Computed values

harmonic transition-state theory on optB88-vdW//rev-vdW-DF2 run on cyclo[CH(SiI)CHCHCHCH]* dissociation to (Cp)* and SiI* over the Si-terminated hexagonal MoSi2(10-11) surface (remark: the same calculation in rev-vdW-DF2 missed its lab check on barriers; the surface itself rearranges) finished: log10 of the forward rate constant in s⁻¹ (200 °C) = 4.2, log10 of the forward rate constant in s⁻¹ (300 °C) = 5.9, log10 of the forward rate constant in s⁻¹ (400 °C) = 7.0, log10 of the backward rate constant in s⁻¹ (300 °C, per site at unit coverages) = 8.5
DD-r²SCAN + one-dimensional multiphonon theory with HSE06 coupling run on InGaZnO4 (indium gallium zinc oxide) (P2/m), technetium replacing gallium, no cation disorder, net spin moment per supercell 3 μB in charge state +1 and 4 μB in charge state 0 (remark: other routes probably dominate; such values missed their lab check badly, and real capture can be far faster) finished: direct multiphonon capture cross-section at 300 K (electron capture at charge +1) = 6e-14 cm²
harmonic transition-state theory on r²SCAN+rVV10//rev-vdW-DF2 run on CC(O)CC(CF2)O* → CCCC(CF2)O* + O* on the Al-terminated θ-CuAl2(001) surface (remark: the same calculation in rev-vdW-DF2 missed its lab check on barriers; the surface itself rearranges; only an estimate, as no saddle converged) finished: log10 of the forward rate constant in s⁻¹ (200 °C) = 6.7, log10 of the forward rate constant in s⁻¹ (300 °C) = 7.8, log10 of the forward rate constant in s⁻¹ (400 °C) = 8.7, log10 of the backward rate constant in s⁻¹ (300 °C, per site at unit coverages) = -6.8
r²SCAN+rVV10 run on amorphous SiO2 with 4.1×10¹⁴ OH/cm², HfCl4 adsorbed on a full inhibitor layer of trimethoxy(phenyl)silane (bound by SiPh(OMe)3 + H* → SiC8H11O2* + CH4O; 2.1 per nm²), 1.45 nm² periodic slab model (remark: not checked against measurements; one patch of a glass that a learned potential made; the slab has a lower form) finished: molecular adsorption energy (negative if bound) = -1.46 eV
HSE06 run on c-elemental silicon, fluorine–oxygen complex (F_i–O_i), most stable configuration of each charge state finished: lowest principal value of the elastic dipole (positive if it expands the crystal) (charge +1, Fermi level at the valence band top) = 6.5 eV, middle principal value of the elastic dipole (positive if it expands the crystal) (charge +1, Fermi level at the valence band top) = 13.5 eV, highest principal value of the elastic dipole (positive if it expands the crystal) (charge +1, Fermi level at the valence band top) = 19.7 eV
r2SCAN run on indium zinc oxide (amorphous, 2 In per 1 Zn), In atom (neighbours O at 2.08, 2.18, 2.22, 2.26 and 2.28 Å; nearest metal In at 3.01 Å; 1.88 Å from the defect) at an O vacancy (charge +1; the missing O was bonded to 3 In; nearest metals In at 1.5 Å, In at 1.9 Å, In at 3.4 Å, Zn at 3.5 Å and In at 3.5 Å) (remark: not checked against measurements; a learned potential made the glass; it may ionize in a larger cell; this method's Ga and In couplings were 30 to 70% too small in two measured radicals; the isotropic part lacks core polarization; this form is never the stable one in HSE06) finished: isotropic ¹¹⁵In hyperfine coupling = 805 MHz, principal ¹¹⁵In hyperfine value (smallest in size) = 763 MHz, principal ¹¹⁵In hyperfine value (middle in size) = 765 MHz, principal ¹¹⁵In hyperfine value (largest in size) = 888 MHz
B2GP-PLYP-D3(BJ)//ωB97X-D3(BJ) run on gaseous SnCl2(NEtMe), name: dichloro(ethylmethylamido)tin (remark: not checked against measurements) finished: vertical ionization energy = 8.85 eV, vertical electron affinity = 2.48 eV, adiabatic electron affinity = 3.08 eV, anion vertical detachment energy = 3.70 eV
B2GP-PLYP-D3(BJ)//ωB97X-D3(BJ) run on process InOCl(g) + e⁻ → InO(g) + Cl⁺(g) + 2e⁻ (remark: not checked against measurements) finished: thermochemical threshold energy at 0 K = 16.17 eV
RPBE//rev-vdW-DF2 run on bond scission of adsorbed Ir(CH2CHCH2)2 that gives Ir(CH2CHCH2)(CH2CHCH)* and H* on iridium (211) finished: activation barrier from the adsorbed reactant = 0.47 eV
rev-vdW-DF2 run on bond scission of adsorbed N2H4 that gives NH2NH* and H* on molybdenum (321) (remark: not checked against measurements) finished: reaction energy (each species adsorbed separately) = -1.14 eV
ωB97M-V//r²SCAN+rVV10 run on HF adsorbed on hydroxylated monoclinic HfO2(-111), with 2.3 terminal OH, 2.3 bridging OH and 2.3 H2O per nm², coverage 0.76 per nm², intact (remark: not checked against measurements; at best metastable, as a reacted form is lower in r2SCAN+rVV10) finished: adsorption energy (negative if bound) = -0.71 eV
transition-state theory on rev-vdW-DF2//r²SCAN+rVV10 run on bare Ru(0001), RuO4 adsorbed on a full inhibitor layer of butanal (bound by butanal → C4H7O* + ½ H2; 3.8 per nm²), 1.57 nm² cell (remark: not checked against measurements; it binds more strongly between the inhibitors; the adsorbed precursor is ionized, so this holds only at about one per cell; with estimated vibrations) finished: Arrhenius activation energy of molecular desorption (250 °C) = 0.80 eV, log10 of the rate constant of molecular desorption in s⁻¹ (150 °C) = 5.8, log10 of the rate constant of molecular desorption in s⁻¹ (250 °C) = 7.7, log10 of the rate constant of molecular desorption in s⁻¹ (350 °C) = 8.9
PBEsol on rescaled r²SCAN geometries run on WSi2 (tungsten silicide) (I4/mmm), suspended (110)-oriented film, 0.68 nm in thickness,, slab of 3 atomic layers, ordered O adlayer (5.6 atoms/nm²) on the top surface finished: density of states at the Fermi level (per atom of the conductor) = 0.729 states/(eV atom)
optB86b-vdW run on bilayer of WSSe (S-W-Se from the bottom) sliding from AbA BcB to AbA CaC stacking, sites labeled bottom to top, uppercase for anions and lowercase for cations (remark: not checked against measurements; sensitive to the choice of valence shells) finished: interlayer binding energy (in AbA BcB stacking) = 25.18 meV/Å², sliding barrier (out of AbA BcB stacking) = 18.68 meV per unit cell, sliding barrier per area (out of AbA BcB stacking) = 2.065 meV/Å², sliding barrier (out of AbA CaC stacking) = 11.72 meV per unit cell, peak interlayer shear stress (out of AbA BcB stacking) = 532 MPa
PBE0-D3(BJ)//ωB97X-D3(BJ) run on the gas-phase dissociative electron attachment e⁻ + WCp(CO) → W(CO) + Cp⁻ (remark: not checked against measurements; a ground state's spin is unsure) finished: thermochemical threshold energy at 0 K = 2.80 eV
ωB97M-V//PBE0-D3(BJ) run on gaseous Mo(PF3)3 finished: ground-state spin multiplicity = 1
r²SCAN+rVV10 run on amorphous Al2O3 with 7.2×10¹⁴ OH/cm², reaction O-H* + MoO2Cl2 → O-MoO2Cl* + HCl at a full inhibitor layer of (dimethylamino)trimethylsilane (bound by SiMe3(NMe2) + H* → SiC3H9* + C2H7N; 2.7 per nm²), less one molecule per cell,, 1.11 nm² periodic slab model (remark: one patch of a glass that a learned potential made; the slab has a lower form) finished: Bader charge of the reacting O atom at the transition state = -1.27 e, Bader charge of the reacting H atom at the transition state = 0.54 e, Bader charge of the reacting Mo atom at the transition state = 2.58 e, Bader charge of the reacting Cl atom at the transition state = -0.64 e
RPBE on r²SCAN geometries run on RuAl (Pm-3m), Ge on Al's site at the antiphase boundary on (110), with a shift of 1/2[1-11], after sliding sideways from the ideal structure (remark: not checked against measurements) finished: segregation energy (on the site nearest the fault plane, negative if bound) = 0.087 eV, segregation energy (on the lowest site near the fault, negative if bound) = 0.014 eV
optB88-vdW//r²SCAN+rVV10 run on bare Cu(111), reaction SiMe3(OMe) → SiMe3* + OMe* (SiMe3(OMe) = methoxytrimethylsilane), 0.88 nm² cell (remark: r2SCAN+rVV10 missed its lab check on barriers) finished: activation barrier (from the adsorbed state) = 1.48 eV, transition-state energy (relative to the separated reactants) = 0.88 eV
r²SCAN+rVV10 run on amorphous-state AlF3, reaction AlCl2* + F* + HCl(g) → AlCl3* + HF(g) at a top Al atom (originally bonded to 5 F), in-plane supercell area: 1.39 nm2 (remark: not checked against measurements; a state may be metastable; one site of one small amorphous model) finished: reaction energy of the ligand's uptake = 0.91 eV
PBE0-D3(BJ) run on gaseous Cu(thd)2, thd: 2,2,6,6-tetramethyl-3,5-heptanedionato finished: Cu-O distance (centre to ligand) = 1.903 Å, intrinsic atomic orbital charge on the central Cu = 1.28 e, Bader charge on the central Cu = 1.25 e
r²SCAN+rVV10 run on HF on clean Ni(100), molecular adsorption, coverage 1.04 nm⁻² finished: net Bader charge on the adsorbate = -0.07 e, work function change on adsorption = -0.03 eV, magnitude of the adsorbate's Hirshfeld spin moment = 0.01 μB
r²SCAN+rVV10 run on freestanding (010)-oriented ZrO2 thin film 6 cation layers thick, cut from the ferroelectric orthorhombic Pca2_1 phase, polar c axis, +3% in-plane biaxial strain, unpassivated (remark: not checked against measurements; it may have no barrier to the lower form; only metastable) finished: mean bond length in cation layer 1 (counted from the surface, mean of both faces) = 2.087 Å, mean bond length in cation layer 2 (counted from the surface, mean of both faces) = 2.168 Å, mean bond length in cation layer 3 (counted from the surface, mean of both faces) = 2.171 Å
LDA run on Dy-substituted wurtzite AlN (25% cation-site substitution), zero external stress, random alloy modelled by one Al36Dy12N48 SQS finished: static permittivity perpendicular to c (at fixed strain) = 10.11, static permittivity along c (at fixed strain) = 12.72